r²SCAN+rVV10//rev-vdW-DF2 predicts that the elementary step cyclo[C(C(C)(CH$_3$))CHCHC(CH$_2$)CHCH]* + O* -> cyclo[C(C(C)(CH$_2$))CHCHC(CH$_2$)CHCH]* + OH* on the Ru(0001) surface (remark: not checked against measurements) has a reaction energy (each species adsorbed separately) of 0.82 eV.